First-principles data

AsSe2 (C2/m)
functional: r²SCAN+rVV10
E_form: -0.08 eV per atom

MgSc3O (Pmmm)
functional: DFT-r2SCAN
E_form: -1.28 eV per atom

NbS4I (C2/c)
functional: r²SCAN+rVV10
E_form: -0.64 eV per atom

Y2SiTe (R-3m)
functional: r²SCAN+rVV10
E_form: -1.31 eV per atom

Ga5NbTi6 (Immm)
functional: DFT-r2SCAN
E_form: -0.45 eV per atom

PuK2Si2O6 (R-3m)
functional: DFT-r2SCAN
E_form: -2.75 eV per atom

Bi2MgYbK2 (P-4m2)
functional: r²SCAN+rVV10
E_form: -0.72 eV per atom

AlIrRhHf (I-4m2)
functional: DFT-r2SCAN
E_form: -1.09 eV per atom

MoNp3K4O12 (Im-3m)
functional: DFT-r2SCAN
E_form: -2.78 eV per atom

C4H6CuN6S2 (P21/c)
functional: r²SCAN+rVV10
E_form: 0.01 eV per atom

MnTlNaCl4 (P21/m)
functional: r²SCAN+U+rVV10
E_form: -1.57 eV per atom

CrBa2RbCl8 (P-1)
functional: r²SCAN+U+rVV10
E_form: -2.29 eV per atom